Within r2SCAN meta-GGA, 1.5×10²¹ cm⁻³ Ga-doped Si₃Ge (P-4m2 host, Ge-site dopant fraction 12.5%) (ordered alloy host, periodically repeated neutral impurities of -42m point symmetry, r2SCAN lattice of the dopant-free host) (remark: not checked against measurements) is found to have an average Ga nearest-neighbor distance of 2.386 angstrom, an off-site displacement of the gallium atom of 0.00 angstrom and an average bond length of the replaced host atom before doping of 2.396 angstrom.
3C-SiC (F-43m) with Ga on 6.25% of the C sites (3.0×10²¹ cm⁻³) (periodic array of neutral dopants, at the undoped r2SCAN lattice, site symmetry -43m) was studied in r2SCAN meta-GGA (remark: not checked against measurements), where its average Ga nearest-neighbor distance equals 2.159 angstrom, its off-site displacement of the gallium atom equals 0.00 angstrom and its average bond length of the replaced host atom before doping equals 1.887 angstrom.